Computed values

r2SCAN + SOC run on HfNa2Si4O11 in C2/c finished: valence-band spin-splitting energy = 0.00 meV, valence-band spin-splitting coefficient α = 0.00 eV Å, spin-splitting energy ΔE (CB) = 0.00 meV, CB spin-splitting coefficient α = 0.00 eV Å
r2SCAN + SOC run on Ac2SeS2 in P-3m1 finished: valence-band spin-splitting energy = 0.00 meV, valence-band spin-splitting coefficient α = 0.00 eV Å, spin-splitting energy ΔE (CB) = 0.00 meV, CB spin-splitting coefficient α = 0.00 eV Å
r2SCAN + SOC run on Ca(SCN)2·4H2O in P3221 finished: valence-band spin-splitting energy = 0.00 meV, spin-splitting energy ΔE (CB) = 0.00 meV
r2SCAN + SOC run on C9H10N2S in P-1 finished: valence-band spin-splitting energy = 0.00 meV, valence-band spin-splitting coefficient α = 0.00 eV Å, spin-splitting energy ΔE (CB) = 0.00 meV, CB spin-splitting coefficient α = 0.00 eV Å
r2SCAN + SOC run on PdRbH in Cmcm finished: valence-band spin-splitting energy = 0.00 meV, valence-band spin-splitting coefficient α = 0.00 eV Å, spin-splitting energy ΔE (CB) = 0.00 meV, CB spin-splitting coefficient α = 0.00 eV Å
r2SCAN + SOC run on NaICl3 in C2/m finished: valence-band spin-splitting energy = 0.00 meV, valence-band spin-splitting coefficient α = 0.00 eV Å, spin-splitting energy ΔE (CB) = 0.00 meV, CB spin-splitting coefficient α = 0.00 eV Å
r2SCAN + SOC run on KGeSb in R3m finished: valence-band spin-splitting energy = 83 meV, valence-band spin-splitting coefficient α = 1.2 eV Å, spin-splitting energy ΔE (CB) = 13 meV
r2SCAN + SOC run on SnI4O12 in P-1 finished: valence-band spin-splitting energy = 0.00 meV, valence-band spin-splitting coefficient α = 0.00 eV Å, spin-splitting energy ΔE (CB) = 0.00 meV, CB spin-splitting coefficient α = 0.00 eV Å
r2SCAN + SOC run on Rh2CoRb3Se6 in C2/m finished: valence-band spin-splitting energy = 0.00 meV, valence-band spin-splitting coefficient α = 0.00 eV Å, spin-splitting energy ΔE (CB) = 0.00 meV, CB spin-splitting coefficient α = 0.00 eV Å
r2SCAN + SOC run on BeS in P6_3mc finished: valence-band spin-splitting energy = 0.00 meV, spin-splitting energy ΔE (CB) = 0.00 meV
r2SCAN + SOC run on AlAs3O9 in Cc finished: valence-band spin-splitting energy = 1 meV, spin-splitting energy ΔE (CB) = 0.00 meV
r2SCAN + SOC run on CuCd2GaS4 in Cm finished: valence-band spin-splitting energy = 0.00 meV, valence-band spin-splitting coefficient α = 0.09 eV Å, spin-splitting energy ΔE (CB) = 0.00 meV, CB spin-splitting coefficient α = 0.18 eV Å
r2SCAN + SOC run on TaO2 in I41/a finished: valence-band spin-splitting energy = 0.00 meV, valence-band spin-splitting coefficient α = 0.00 eV Å, spin-splitting energy ΔE (CB) = 0.00 meV, CB spin-splitting coefficient α = 0.00 eV Å
r2SCAN + SOC run on Cs3RbMg2Pb2 in Pm finished: valence-band spin-splitting energy = 35 meV, spin-splitting energy ΔE (CB) = 10 meV, CB spin-splitting coefficient α = 0.54 eV Å
r2SCAN + SOC run on C8H10Cl2O2Ru in P-1 finished: valence-band spin-splitting energy = 0.00 meV, valence-band spin-splitting coefficient α = 0.00 eV Å, spin-splitting energy ΔE (CB) = 0.00 meV, CB spin-splitting coefficient α = 0.00 eV Å
r2SCAN + SOC run on La2NI3 in C2/m finished: valence-band spin-splitting energy = 0.00 meV, valence-band spin-splitting coefficient α = 0.00 eV Å, spin-splitting energy ΔE (CB) = 0.00 meV, CB spin-splitting coefficient α = 0.00 eV Å
r2SCAN + SOC run on Na5IO4Cl2 in Amm2 finished: valence-band spin-splitting energy = 0.00 meV, spin-splitting energy ΔE (CB) = 52 meV, CB spin-splitting coefficient α = 0.24 eV Å
r2SCAN + SOC run on C10H16O4S2 in P-1 finished: valence-band spin-splitting energy = 0.00 meV, valence-band spin-splitting coefficient α = 0.00 eV Å, spin-splitting energy ΔE (CB) = 0.00 meV, CB spin-splitting coefficient α = 0.00 eV Å
r2SCAN + SOC run on Ga3In2P3S3 in Pmm2 finished: valence-band spin-splitting energy = 0.00 meV, spin-splitting energy ΔE (CB) = 0.00 meV
r2SCAN + SOC run on RbNa6BiO6 in R-3m finished: valence-band spin-splitting energy = 0.00 meV, valence-band spin-splitting coefficient α = 0.00 eV Å, spin-splitting energy ΔE (CB) = 0.00 meV, CB spin-splitting coefficient α = 0.00 eV Å
r2SCAN + SOC run on C2H13NO12Se2U in P-1 finished: valence-band spin-splitting energy = 0.00 meV, valence-band spin-splitting coefficient α = 0.00 eV Å, spin-splitting energy ΔE (CB) = 0.00 meV, CB spin-splitting coefficient α = 0.00 eV Å
r2SCAN + SOC run on Pb3Sr2O8 in C2/m finished: valence-band spin-splitting energy = 0.00 meV, valence-band spin-splitting coefficient α = 0.00 eV Å, spin-splitting energy ΔE (CB) = 0.00 meV, CB spin-splitting coefficient α = 0.00 eV Å
r2SCAN + SOC run on Mg2PSe in Cmmm finished: valence-band spin-splitting energy = 0.00 meV, valence-band spin-splitting coefficient α = 0.00 eV Å, spin-splitting energy ΔE (CB) = 0.00 meV, CB spin-splitting coefficient α = 0.00 eV Å
r2SCAN + SOC run on NaSbBr2Cl4 in P4_2/m finished: valence-band spin-splitting energy = 0.00 meV, valence-band spin-splitting coefficient α = 0.00 eV Å, spin-splitting energy ΔE (CB) = 0.00 meV, CB spin-splitting coefficient α = 0.00 eV Å
r2SCAN + SOC run on Ga2Cd5Se8 in I-4m2 finished: valence-band spin-splitting energy = 0.00 meV, spin-splitting energy ΔE (CB) = 0.00 meV
r2SCAN + SOC run on Sr3SF3 in R-3 finished: valence-band spin-splitting energy = 0.00 meV, valence-band spin-splitting coefficient α = 0.00 eV Å, spin-splitting energy ΔE (CB) = 0.00 meV, CB spin-splitting coefficient α = 0.00 eV Å
r2SCAN + SOC run on Cs2PtC4N4Cl2 in C2/c finished: valence-band spin-splitting energy = 0.00 meV, valence-band spin-splitting coefficient α = 0.00 eV Å, spin-splitting energy ΔE (CB) = 0.00 meV, CB spin-splitting coefficient α = 0.00 eV Å
r2SCAN + SOC run on SnUIn2O8 in Cmmm finished: valence-band spin-splitting energy = 0.00 meV, valence-band spin-splitting coefficient α = 0.00 eV Å, spin-splitting energy ΔE (CB) = 0.00 meV, CB spin-splitting coefficient α = 0.00 eV Å
r2SCAN + SOC run on NbSrF7 in P2_1/m finished: valence-band spin-splitting energy = 0.00 meV, valence-band spin-splitting coefficient α = 0.00 eV Å, spin-splitting energy ΔE (CB) = 0.00 meV, CB spin-splitting coefficient α = 0.00 eV Å
r2SCAN + SOC run on CdRb2GeCl6 in Fm-3m finished: valence-band spin-splitting energy = 0.00 meV, valence-band spin-splitting coefficient α = 0.00 eV Å, spin-splitting energy ΔE (CB) = 0.00 meV, CB spin-splitting coefficient α = 0.00 eV Å
r2SCAN + SOC run on olivine-type Mg2SiS4 in Pnma finished: valence-band spin-splitting energy = 0.00 meV, valence-band spin-splitting coefficient α = 0.00 eV Å, spin-splitting energy ΔE (CB) = 0.00 meV, CB spin-splitting coefficient α = 0.00 eV Å
r2SCAN + SOC run on AgCs4IBr2 in P2/m finished: valence-band spin-splitting energy = 0.00 meV, valence-band spin-splitting coefficient α = 0.00 eV Å, spin-splitting energy ΔE (CB) = 0.00 meV, CB spin-splitting coefficient α = 0.00 eV Å